{"compound": "clean (110) surface of GaSb", "system": "reaction SiH4(g) → SiH3* + H* (dissociative adsorption; SiH3 goes to the Ga atom and H to the Sb atom) at two bonded surface atoms (bare Ga and bare Sb), surface cell area 1.58 nm²", "method": "r²SCAN+rVV10", "R(Si-Ga) in the transition-state geometry, new bond [Å]": 2.52, "R(H-Sb) in the transition-state geometry, new bond [Å]": 2.12, "R(Si-H) in the transition-state geometry, bond broken [Å]": 2.00, "lower bound on ν_imag at the transition state [cm^-1]": 648}